monoclinic PbBe2(PO4)2 (No. 14) was studied in DFT (r2SCAN), where its formation enthalpy equals -2.55 eV atom⁻¹.
Within DFT (r2SCAN), hexagonal Sc5Ir3 (No. 193) is found to have a formation enthalpy of -0.88 eV atom⁻¹.
Within DFT (r2SCAN), tetragonal HfPd2Ag (No. 139) is found to have a formation enthalpy of -0.58 eV atom⁻¹.
monoclinic Li3NbO4 (No. 12) was studied in DFT (r2SCAN), where its formation enthalpy equals -2.62 eV atom⁻¹.
alpha-Bi2O3 (P21/c) was studied in DFT (PBEsol), where its formation enthalpy equals -1.25 eV atom⁻¹. Experimentally, it has a formation enthalpy of -573.9 kJ/mol, or -1.19 eV/atom.
Within r2SCAN+rVV10, cubic RhAgHgGe (No. 216) is found to have a formation enthalpy of 0.13 eV atom⁻¹.
Within DFT (PBEsol), monoclinic CeZr2CN2 (No. 12) is found to have a formation enthalpy of -1.47 eV atom⁻¹.
Within r2SCAN+rVV10, trigonal KTi3SnSb2 (No. 164) is found to have a formation enthalpy of -0.45 eV atom⁻¹.
Within DFT (r2SCAN), monoclinic CsLiWO4 (No. 9) is found to have a formation enthalpy of -2.42 eV atom⁻¹.
rhombohedral Ni3InSnS2 (No. 166) was studied in DFT (r2SCAN), where its formation enthalpy equals -0.42 eV atom⁻¹.
Within hybrid DFT (HSE06), B1 ZnO is found to have a formation enthalpy of -1.41 eV atom⁻¹. Experiment gives ZnO (P63mc) a formation enthalpy of -83.17 kcal/mol (powder, 298 K, inactive, BET 0.5 m2/g).
Within r2SCAN+rVV10, AgAlSn2S4 (P21/c) is found to have a formation enthalpy of -0.67 eV atom⁻¹.
MgTaIrZn (F-43m) was studied in DFT (r2SCAN), where its formation enthalpy equals -0.34 eV atom⁻¹.
monoclinic Li2Sc3Zr5N9 (No. 6) was studied in DFT (r2SCAN), where its formation enthalpy equals -1.78 eV atom⁻¹.
tetragonal BaPb9W10O40 (No. 82) was studied in DFT (r2SCAN), where its formation enthalpy equals -2.16 eV atom⁻¹.
Within DFT (r2SCAN), orthorhombic HoNiSi2 (No. 71) is found to have a formation enthalpy of -0.79 eV atom⁻¹.
Within DFT (r2SCAN), tetragonal HfPt5In2 (No. 139) is found to have a formation enthalpy of -0.79 eV atom⁻¹.
Cd16Ga15SbO16N16 (P1) was studied in hybrid DFT (HSE06), where its formation enthalpy equals -0.74 eV atom⁻¹.
trigonal PbMgTeO6 (No. 163) was studied in DFT (r2SCAN), where its formation enthalpy equals -1.50 eV atom⁻¹.
Within DFT (r2SCAN), CsV2Sb2 (C2/m) is found to have a formation enthalpy of -0.32 eV atom⁻¹.
monoclinic Ba4Bi5As2 (No. 10) was studied in r2SCAN+rVV10, where its formation enthalpy equals -0.90 eV atom⁻¹.
Within r2SCAN+rVV10, monoclinic Mg3CdBeTe5 (No. 4) is found to have a formation enthalpy of -0.79 eV atom⁻¹.
Within DFT (r2SCAN), orthorhombic NbSi (No. 63) is found to have a formation enthalpy of -0.61 eV atom⁻¹.
AlTaO4 (P2/c) was studied in DFT (r2SCAN), where its formation enthalpy equals -3.21 eV atom⁻¹.
monoclinic V4MoC4 (No. 14) was studied in DFT (r2SCAN), where its formation enthalpy equals -0.54 eV atom⁻¹.
Within DFT (r2SCAN), orthorhombic CsBiO2 (No. 57) is found to have a formation enthalpy of -1.42 eV atom⁻¹.
monoclinic Ca3Y4S8 (No. 12) was studied in DFT (r2SCAN), where its formation enthalpy equals -2.39 eV atom⁻¹.
monoclinic Cu2BeSiTe4 (No. 7) was studied in r2SCAN+rVV10, where its formation enthalpy equals -0.19 eV atom⁻¹.
Within hybrid DFT (HSE06), trigonal Ba2SrSc2WO9 (No. 164) is found to have a formation enthalpy of -3.12 eV atom⁻¹.
trigonal Ca3LaH9 (No. 164) was studied in DFT (r2SCAN), where its formation enthalpy equals -0.64 eV atom⁻¹.
Within DFT (r2SCAN), tetragonal Hf2GeAs3 (No. 115) is found to have a formation enthalpy of -0.79 eV atom⁻¹.
Within HSE06+D3, rhombohedral MgIn2Te4 (No. 166) is found to have a formation enthalpy of -0.55 eV atom⁻¹.